Calculations on Ge1 S1 Se1 Sn1 [No. 160] with r²SCAN+rVV10 yield a volume of 24.9 Å³ per atom.